First-principles data

- cubic FeNiRh$_{4}$S$_{8}$ (F$\bar{4}$3m, no. 216): DFT (PBEsol) enthalpy of mixing ΔH$_{mix}$ from the Fd$\bar{3}$m end members FeRh$_{2}$S$_{4}$ and NiRh$_{2}$S$_{4}$ -8.967 meV/atom, density of states N(E) averaged over approximately E$_{F}$ ± 0.4 eV 0.572 states/eV per atom